Computed values

- the aqueous cleavage of the Ta-O bond of TaO(OH)2-OTaO(OH)2 (a cluster model of Ta2O5) by HF, 2 further explicit waters, etchant at 1 mol/L, a path on which the metal first binds the new group: PBE0-D3(BJ)/SMD//B3LYP-D4 (remark: this method missed its lab check; the vibrations don't confirm a saddle; the metal has fewer neighbors than in many solids, so may react far more easily than its film; the metal may hold too few waters; ωB97M-V's barriers on metals are below measured ones; forms with a further bridge, which can be much lower, were left out) Gibbs free energy of activation ΔG‡ at 25 °C for the greatest climb from the reactants or any previously reached minimum 62.1 kJ mol⁻¹, log10 of the per-bond transition state theory rate in s⁻¹ at 25 °C in 1 M etchant 1.9
- cadmium sulfide (F-43m), tensile loading in the [111] direction, uniaxial stress state: r2SCAN meta-GGA lateral strain in the [1-10] direction at 1% elongation -0.3 %, lateral strain in the [1-10] direction at 2.5% elongation -0.8 %, lateral strain in the [1-10] direction at 5% elongation -1.5 %, lateral strain in the [1-10] direction at 7.5% elongation -2.2 %, lateral strain in the [1-10] direction at 10% elongation -2.8 %, lateral strain in the [1-10] direction at 12.5% elongation -3.3 %
- TS for gas-phase protolytic ligand exchange between AlH(CH3)2 and (CH3)3CNH2 forming Al((CH3)3CNH)(CH3)2 with release of H2, singlet reaction channel: ωB97X-D3(BJ) modulus of the imaginary frequency ω‡ 1278 1/cm, length of the additional Al-H bond between the two reactants 1.81 angstrom, Al-H MBO (additional reactant–reactant bond) 0.24, Hirshfeld partial charge summed over the first reactant's atoms -0.02 e
- Co(CO)2(NO)(OH2)(g) dissociating to Co(CO)(NO)(OH2)(g) and CO(g): CCSD(T)//ωB97X-D3(BJ) (remark: not checked against measurements; some of this molecule's thresholds have a large triples correction) BDE at 0 K 1.28 eV
- Ti substituting for W at the tetragonal WSi2(110)/N-terminated TiN(111) coincidence interface, one solute per 0.71 nm² of interface, lattice-matched at 4:9 surface cells with a 0.2° twist, mismatch strain of 1.2% and 0.4% taken up by TiN: r2SCAN meta-GGA (remark: not checked against measurements; an idealized interface, with no sites tried inside the TiN) E_seg at the most stable segregation site, relative to a substitutional site in bulk WSi2 (negative if bound) -2.30 eV
- the reaction AlH3I* → AlH3* + I* on Al-terminated D023-ZrAl3(110): harmonic transition-state theory on RPBE//rev-vdW-DF2 log10 kf(200 °C) in s⁻¹ 11.6, log10 kf(300 °C) in s⁻¹ 11.7, log10 kf(400 °C) in s⁻¹ 11.8, 300 °C reverse rate constant per site at unit coverages, log10(k/s⁻¹) 8.2
- cod dissociation from adsorbed PtO(cod) on Pt(111), cod: 1,5-cyclooctadiene: rev-vdW-DF2 (remark: a much lower path may exist; DFT didn't follow the whole path) Pt-C separation at the saddle point for the dissociating bond 2.87 angstrom, ν_imag of the transition state (magnitude, slab frozen) 114 1/cm, q_Bader(ads) at the TS -0.06 e, zero-point energy correction to the forward activation energy -0.10 eV
- Hf0.5Zr0.5O2, polar orthorhombic phase (Pca21), (101) film, +3% biaxial strain, one Hf16Zr16O64 SQS, lowest-barrier unconstrained switching path found, 32 f.u.: HSE06 on r2SCAN+rVV10 geometries theoretical band gap (at the transition state) 5.58 eV
- 4H-SiC(000-1):H (1 H per top C), etch step (*Si)CH3 + *Si-H → *Si-*Si + CH4(g) (CH4 leaving, with a neighbour's H; once the site has reacted with 2 H2), cell area 0.98 nm²: HSE06-D3(BJ)//r2SCAN+rVV10 with a ωB97M-V cluster correction (remark: r2SCAN+rVV10 missed its lab check on barriers; on the hexagonally stacked one of this polytype's two terraces) E_act 1.74 eV
- gas-phase abstraction Rh(EtCp)(cod) + H → Rh(cyclo[C(CHCH3)CHCHCHCH])(cod) + H2, cod: 1,5-cyclooctadiene: r2SCAN-D4//ωB97X-D3(BJ) (remark: the same calculation in ωB97M-V missed its lab check on transition metals' reaction enthalpies) ΔrH(298 K) -84.8 kJ mol⁻¹
- aqueous cleavage of the Si-O bond of SiF-O at a bridgehead of the cage Si(OSiH2O)3SiH (a cluster model of SiO2) by H3PO4, 3 additional explicit water molecules, 1 M etchant, associative mechanism: ωB97M-V/SMD//B3LYP-D4 (remark: this method missed its lab check) ΔEel(separated reactants → reactant complex) -32.9 kJ mol⁻¹, electronic energy of the first saddle point (Si–O bond formation) measured from the separated reactants -10.8 kJ mol⁻¹, electronic energy of INT (adduct) relative to infinitely separated reactants -21.7 kJ mol⁻¹, electronic energy of TS2 (Si-O bond cleavage and H transfer) relative to the separated reactants -9.2 kJ mol⁻¹, electronic energy of the product complex relative to the isolated reactants -44.8 kJ mol⁻¹
- gallium nitride, Ce-for-Ga substitution, q = +1, without phonon-carrier scattering, orientational average: HSE06 (partly with r2SCAN force constants) + T-matrix and Boltzmann transport (remark: the same calculation in r2SCAN missed its lab check on dopants that give free carriers; the defect's scattering is probably a little low) defect concentration nd that lowers κL by 10% at room temperature 2.4e+18 per cm³, defect concentration nd that lowers κL by 50% at room temperature 5.3e+19 per cm³
- hydroxylated α-Al2O3(0001), with 15.3 bridging OH per nm², gain peak (mostly the O-H stretch of hydrogen-bonded OH bonded to two Al; the lower in wavenumber of 2 such) in the infrared difference spectrum (after less before, reacting groups only, field normal to the surface, 20 cm-1 line width) of the step O-SiMe3* + ZnEt2 → O-ZnEt* + SiMe3Et (earlier: SiMe3(NMe2) binds at O-H and loses NMe2 as HNMe2), 1.4 nm² cell: r2SCAN+rVV10 (remark: not checked against measurements; the product may have lower forms) IR band strength gained per cell, quoted for a single line with the same peak height 1.8 km/mol
- interstitial O near the a-ZrO2/a-SiO2 interface, on the amorphous ZrO2 side of interface 1 at 0.4 Å, 1 O + 1 Zr neighbours in the +2 state and 1 Si + 1 Zr in the -2 state: HSE06 hybrid DFT (remark: one site in one model) net spin moment, q = -1 1 μB, nearest-neighbor distance of the O atom, to Si, charge state -1 1.583 angstrom, intrinsic atomic orbital charge, O atom, q = -1 -0.87 e, largest Hirshfeld-projected spin on any one atom, an O atom, charge state -1 0.59 μB
- the reaction Rh(EtCp)(CO)2(g) + 0.4565 (CH3)3CNH2(g) → Rh(s) + 1.196 cyclo[C(CHCH3)CHCHCHCH](g) + 2 HCHO(g) + 0.4565 HCN(g): ωB97M-V with measured sublimation enthalpies (remark: this method missed its lab check) ΔrH(298 K) 3.07 eV
- Si vacancy with added 2 H near the interface of pseudomorphic Si0.75Ge0.25 on Si(001), Si0.75Ge0.25 side of interface 1, d = 3.4 Å: HSE06 hybrid DFT (remark: one site in one model; shallow levels aren't counted) thermodynamically stable charge state for EF at the Si0.75Ge0.25 valence band maximum 0.00 e, favored charge state under n-type-limit conditions, EF = EC of Si0.75Ge0.25 -1 e